Simulation summary

crystal	symmetry	functional	result	observed
HgSiAsBi	R3m	LDA	formation enthalpy 0.33 eV per atom	-
SiC	No. 187	PBEsol	crystal density 3.715 g/cm³; nearest-neighbor distance averaged over all atoms 2.082 angstrom; a 2.845 angstrom; unit-cell edge length c 2.558 angstrom; shortest interatomic distance involving Si 2.082 angstrom	SiC (6H, P63mc): density = 3.226 g/cm³ (ceramic, alpha SiC, mainly 6H, grain size 4 um)